First-principles data

According to HSE06+D3, C₂MgN₂Se₂ [P2₁/c, no. 14] has a theoretical direct band gap of 4.443 eV.
At the DFT (r2SCAN) level, PbHg₂Se₂Te [P3m1, no. 156] (remark: doubtful) shows an average nearest-neighbour interatomic distance of 2.956 Å and a c-axis lattice parameter of 10.33 Å.